With r2SCAN meta-GGA, we obtain for ZnCo2O4 [Fd-3m] a fully quasi-harmonic mean linear thermal expansivity at T = 300 K computed with r2SCAN of 5.0 ppm/°C and a r²SCAN fraction of the positive part of CTE(300 K) compensated by modes with γ_i < 0 of 1 %.
Calculations on zinc-blende BeS [F-43m] with r2SCAN meta-GGA yield a fully quasi-harmonic mean linear thermal expansivity at T = 300 K computed with r2SCAN of 6.8 ppm/°C and a r²SCAN fraction of the positive part of CTE(300 K) compensated by modes with γ_i < 0 of 0.00 %.